Calculated properties

- strontium bismuth iodide (Sr2BiI) [R-3m]: r2SCAN+rVV10 calculated direct gap E_g,dir with spin-orbit coupling included 0.93 eV
- scandium manganese rhodium boride (Sc2MnRh5B2) [P4/mbm]: r²SCAN number of 2p electrons per boron atom in filled states 2.5, normalized first moment of the occupied B 2p projected density of states about E_F -4.42 eV
- francium bismuth bromide (Fr4BiBr) [C2/c]: r2SCAN+rVV10 EFG tensor eigenvalue V_zz for Bi 20.6 ×10²¹ V/m², η of the EFG at Bi 0.39, absolute value of eQV_zz/h at the bismuth nucleus 210 MHz, highest Bi NQR frequency 34.6 MHz, EFG tensor eigenvalue V_zz for Br -6.32 ×10²¹ V/m², η of the EFG at Br 0.04
- Fr2RbCmF6 [Fm-3m]: r²SCAN energy separation between the spin-up and spin-down valence band maxima 2.73 eV, conduction band edge splitting ΔE_c between spin channels 0.10 eV
- Pu2PoO6 [P-3m1]: r²SCAN absolute value of the spin moment μ_S at the Pu site (SOC included) 3.46 μ_B
- ScCoNiIn intermetallic [F-43m]: r²SCAN rigidity modulus 73.1 GPa, Young's modulus 183 GPa, lateral contraction ratio ν 0.25, density 7.55 g/cm3, inverse volume compressibility 123 GPa, universal anisotropy 0.39
- SrTiV2O8 [C2/c]: r²SCAN avg. Bader charge (Sr) 1.70 e, avg. Bader charge (Ti) 2.41 e, avg. Bader charge (V) 2.27 e, avg. Bader charge (O) -1.08 e
- Mg5Au3Sn intermetallic [P63/mcm]: r²SCAN avg. Bader charge (Mg) 1.56 e, avg. Bader charge (Au) -2.47 e, avg. Bader charge (Sn) -0.40 e
- La6As3SeS2 [C2/m]: r2SCAN+rVV10 DOS(E_F) 0.38 per eV per atom
- Na2SrBe2F8 [R-3m]: r²SCAN electron effective mass for density of states calculations 0.57 m0, effective conduction band density of states (300 K) 1.1e+19 per cm³, energy separation to the next conduction band 2.45 eV, effective mass (holes) 5.8 m0, hole DOS mass m_dh 7.8 m0, effective DOS N_v (T = 300 K) 5.4e+20 per cm³
- BiGa2BO6 [C2/c]: r2SCAN shifted to the HSE06 gap principal refractive index at 589 nm (axis close to the bc-plane normal) 1.99, refractive index along the b axis at 589 nm 2.03, RI at 589 nm (3° from the c axis) 2.06
- MgPd6Al8 [R-3]: r²SCAN real permittivity ε′ at 633 nm -2.6, dielectric loss factor ε″ at 633 nm wavelength 13
- CaNiGa2 intermetallic [Cmcm]: r²SCAN bulk modulus K 67 GPa
- cesium tetrafluoroberyllate (Cs2BeF4) [Pnma]: r²SCAN EFG tensor eigenvalue V_zz for Be -0.048 ×10²¹ V/m², η of the EFG at Be 0.91, absolute value of eQV_zz/h at the beryllium nucleus 0.062 MHz, highest Be NQR frequency 0.035 MHz
- C10H10CdCl2N2S2 [Fdd2]: r2SCAN+rVV10 average Bader volume per N atom 13.1 Å3, average Bader volume per H atom 5.5 Å3, average Bader volume per Cd atom 19.1 Å3, average Bader volume per C atom 10.8 Å3, average Bader volume per S atom 29.9 Å3, average Bader volume per Cl atom 35.6 Å3
- strontium lead plutonium oxide (SrPb2PuO6) [C2/m]: r²SCAN electron effective mass m* 12.00 m0
- MnOF [R-3m]: r2SCAN+U number of 3d electrons per manganese atom in filled states 4.9, occupied Mn 3d band centre relative to the VBM -3.19 eV, number of 2p electrons per oxygen atom in filled states 5.0, occupied O 2p band centre relative to the VBM -2.94 eV, number of 2p electrons per fluorine atom in filled states 5.7, occupied F 2p band centre relative to the VBM -4.24 eV
- Ca2Rh3PdSn4 intermetallic [P-4m2]: r²SCAN average Bader volume per Ca atom 14.8 Å3, average Bader volume per Rh atom 24.5 Å3, average Bader volume per Pd atom 22.4 Å3, average Bader volume per Sn atom 22.6 Å3
- Sc4Rh2Ga intermetallic [R-3m]: r²SCAN volume-normalized absorption cross section of a small nanosphere in water (400–700 nm) 17 μm²/μm³, volume-normalized absorption cross section of a small nanosphere in water (700–1350 nm) 6.3 μm²/μm³
- calcium thallium lead nitride (Ca7Tl2PbN2) [Cmmm]: r²SCAN intraband plasma frequency 2.83 eV, rms electron group velocity at E_F 4.36 ×10⁵ m/s, ρ·λ 29.1 ×10⁻¹⁶ Ω m², smallest intraband plasma frequency 1.66 eV, largest principal value of ω_p 4.09 eV, ρλ product along the best axis 15.3 ×10⁻¹⁶ Ω m²
- barium lanthanum cobalt phosphide (BaLaCo4P4) [P4/mmm]: r²SCAN worst-axis ρ_0λ 104 ×10⁻¹⁶ Ω m²
- Sr2Ru7B8 [P42/m]: r²SCAN reflectivity at 450 nm 45 %, reflectivity at 550 nm 47 %, reflectivity at 633 nm 48 %, reflectivity at 650 nm 48 %
- chromium germanide (Cr5Ge3) [I4/mcm]: r²SCAN bulk modulus K 83 GPa
- RaNp(PO4)2 [C2/c]: r²SCAN ΔH_f -3.06 eV/atom